Compound, Method, Remark, Hopping barrier on the upper terrace [eV], Hopping barrier along the step's foot [eV], "Barrier for descending the step by a hop, from its upper edge [eV]", Ehrlich-Schwoebel barrier by a hop (descent saddle less terrace saddle) [eV], "Barrier for descending the step by exchange, from its upper edge [eV]", Ehrlich-Schwoebel barrier by exchange (descent saddle less terrace saddle) [eV]
individual Cr adatom at the Pd(111) B-step with triangular microfacets, RPBE, "the same calculation in r2SCAN+rVV10 missed its lab check on barriers; the adatom is metastable, as it's lower once it enters or rearranges the surface; the slab's magnetism may be an artefact", 0.060, 0.349, 0.587, 0.548, 0.139, 0.100